Simulation summary

r2SCAN gives BiCuMo₃O₁₂ [P2₁/c, #14] a volume of 17.1 Å³ per atom. r2SCAN predicts that RaSc2Os [R-3m] has a volume of 30.6 Å³ per atom. r2SCAN predicts that Sr₃La₂Te₂O₁₂ [P2₁/c, #14] has a volume of 15.1 Å³ per atom. r2SCAN predicts that PaCo₃ [P6₃/mmc, #194] has a volume of 13.7 Å³ per atom. r2SCANh predicts that RaYZn₇Sc₁₅O₃₂ [R3m, #160] has a volume of 12.4 Å³ per atom. r2SCANh gives Ca₁₅Zn₄BeO₂₀ [P1, #1] a volume of 12.9 Å³ per atom. r2SCAN+rVV10 predicts that W₃TeF₁₆ [P1, #1] (non-spin-polarized) has a volume of 15.8 Å³ per atom. r2SCAN+rVV10 gives KGeSi2As3 [C2/m] a volume of 25.8 Å³ per atom. HSE06 gives K2CuSb [Cmcm] a volume of 33.2 Å³ per atom. r2SCAN predicts that MoCo₃Ni₈ [R-3m, #166] has a volume of 11.0 Å³ per atom. r2SCAN predicts that NiGa₂ [Immm, #71] has a volume of 14.5 Å³ per atom. r2SCAN predicts that Ru₂O₂F₅ [P-1, #2] has a volume of 13.8 Å³ per atom. r2SCAN predicts that Sc₆Al₂O [Fm-3m, #225] has a volume of 19.1 Å³ per atom. r2SCAN gives Ba₂Pd₃PtTl₂In₂ [Pm, #6] a volume of 25.3 Å³ per atom. r2SCAN gives CaGe [Cmcm, #63] a volume of 24.6 Å³ per atom. r2SCAN+rVV10 predicts that Hf₂₃N₂₄ [R-3m, #166] has a volume of 11.7 Å³ per atom. r2SCAN predicts that YbGaAlSe₂S₂ [P4, #75] has a volume of 23.2 Å³ per atom. HSEsol predicts that In32As2Te15S31 [Cm] (no spin) has a volume of 31.5 Å³ per atom. r2SCAN+rVV10 predicts that K₂Zn₃Sb₃ [P6₃/mcm, #193] has a volume of 34.3 Å³ per atom. r2SCANh gives BiCu15CdZn8Ge7S32 [P-4] a volume of 19.1 Å³ per atom. PBEsol gives CsIr4Ga4 [P4/mmm] a volume of 19.3 Å³ per atom. r2SCAN gives KZr₂N₂Se₂ [R-3m, #166] a volume of 19.0 Å³ per atom. r2SCAN+U predicts that Co₇IrAs₁₆O₄₈ [C2/m, #12] has a volume of 10.0 Å³ per atom. r2SCAN predicts that KSc₈Co₆Te₂ [P4/mmm, #123] has a volume of 20.4 Å³ per atom. r2SCAN gives Be₂SbI [Pna2₁, #33] a volume of 24.2 Å³ per atom. r2SCAN+rVV10 gives Pd2Nb5Mo2N6 [P3m1] a volume of 11.6 Å³ per atom. r2SCAN+rVV10 predicts that Li₃SbSe₄ [Pmn2₁, #31] has a volume of 25.0 Å³ per atom. r2SCAN predicts that Tm₆Ni₃Zn₂ [Imm2, #44] has a volume of 21.0 Å³ per atom. r2SCAN gives CaNi₃Al₂ [P4/nmm, #129] a volume of 16.9 Å³ per atom. r2SCAN gives Li₁₃W₁₅N₂₈ [C2/m, #12] a volume of 9.5 Å³ per atom. r2SCAN predicts that V₅W₃Re₁₀Al₂ [I4/mmm, #139] has a volume of 14.3 Å³ per atom. r2SCAN predicts that VBO₄ [C2/c, #15] has a volume of 12.6 Å³ per atom.